DFT results

crystal & space group & theory & remark & mixing enthalpy with respect to P21/m BaCaGeS$_{4}$ and P21/m BaCaSiS$_{4}$ [meV/atom] \\
\hline
ordered BaCaSi$_{0.5}$Ge$_{0.5}$S$_{4}$ & Pm & AM05 & doubtful: it includes the strain energy of another functional's geometry & 0.913 \\